Simulation summary

At the r²SCAN level, a neutral O vacancy (VO) (site 3 of 3) in a sheet of MnTeMoO6 (36-atom host supercell) (remark: doubtful) shows an E_vac − E_CBM of 4.77 eV.
At the TM level, the (11-20) surface of rhombohedral intermetallic RbNaTlBi [R3m, no. 160] (film 10.6 angstroms in thickness) shows an E_vac − E_CBM of 2.36 eV.
According to MS-B86bl, the (001) surface of monoclinic lanthanum arsenide LaAs2 [P2_1/c, no. 14] (film 15.2 angstroms in thickness) has an E_vac − E_CBM of 3.11 eV.
At the HSE12s level, the (010) surface of imiterite Ag2HgS2 (film 11.8 angstroms in thickness) shows an E_vac − E_CBM of 4.34 eV.